Simulation summary

Compound	Symmetry	System	Theory	Remark	Result
orthorhombic strontium bismuth tantalate	Cmc2₁, orthorhombic	Nb replacing Bi, using elemental reference phases for the atomic chemical potentials	rev-vdW-DF2 with HSE06 band edges	not checked against measurements	formation energy ΔE_f with the Fermi level at the center of the bandgap -4.15 eV; favoured charge state with the Fermi energy at the middle of the band gap 2 e
baddeleyite (zirconia)	-	Ti interstitial defect	r2SCAN with HSE06 band edges	a lower state may be missing	max. stable charge state q 4 e